- cubic Li$_{4}$(BH$_{4}$)(NH$_{2}$)$_{3}$ (No. 199): r2SCAN mean electron effective mass 0.64 electron masses
- Ti3Nb4Mo2 (C2/m): r2SCAN states at the Fermi level per eV per atom of its element (Ti 3d) 1.04, states at the Fermi level per eV per atom of its element (Nb 4d) 0.99, states at the Fermi level per eV per atom of its element (Mo 4d) 0.61
- CaYPdPt (Amm2): r2SCAN plasma frequency 4.16 eV, rms Fermi velocity 5.94 ×10⁵ m/s, resistivity times mean free path 17.8 ×10⁻¹⁶ Ω m², lowest plasma frequency 3.50 eV, highest plasma frequency 4.85 eV, resistivity times mean free path along best axis 13.6 ×10⁻¹⁶ Ω m²
- NaIO2F2 (Cmcm): r2SCAN shifted to the HSE06 gap refractive index at 589 nm (along a) 1.69, refractive index at 589 nm (along b) 1.61, refractive index at 589 nm (along c) 1.84
- La2PdPt3Ga4 (P-4m2): r2SCAN colour CIELAB (L*) 77, colour CIELAB (a*) 3, colour CIELAB (b*) 7, colour CIELAB (C*) 8
- BaFeCd2H8 (P-3m1): r2SCAN energy above hull 38 meV/atom, cohesive energy 2.46 eV/atom, density 5.37 g/cm³
- YMgGaGe2 (P3m1): r2SCAN mean Bader charge (Y) 1.71 e, mean Bader charge (Mg) 1.58 e, mean Bader charge (Ga) 0.10 e, mean Bader charge (Ge) -1.70 e
- monoclinic PtSeS (No. 11): r2SCAN+SOC valence spin splitting 0.00 meV, valence spin splitting coefficient α 0.00 eV Å, conduction spin splitting 0.00 meV, conduction spin splitting coefficient α 0.00 eV Å
- monoclinic Sr$_{6}$NiRu$_{2}$O$_{12}$ (No. 12): r2SCAN+U elastic constant (C46) 0.1 GPa
- rhombohedral Tl$_{2}$BiW$_{3}$O$_{12}$ (No. 166): r2SCAN net magnetic moment 0.0 μB per atom
- orthorhombic C$_{2}$H$_{8}$I$_{3}$NSn (No. 33): r2SCAN+rVV10 energy above hull 51 meV/atom, cohesive energy 3.45 eV/atom, density 3.57 g/cm³, formation energy with spin-orbit coupling -0.334 eV/atom
- monoclinic CuAu$_{2}$Sn$_{4}$ (No. 12): r2SCAN resistivity times mean free path along worst axis 13.4 ×10⁻¹⁶ Ω m²